{"compound": "A15 trivanadium silicide", "system": "substitutional Ru on the vanadium site (Ru_{V}), 1/24 substitution", "method": "DFT (PBEsol)", "density of states within about 0.4 eV of the Fermi level [states/eV per atom]": 1.123}
{"compound": "V₂GaC MAX phase", "system": "substitutional Ir on the Ga site (Ir_{Ga}), 1/8 substitution", "method": "r2SCAN meta-GGA", "density of states within about 0.4 eV of the Fermi level [states/eV per atom]": 0.548}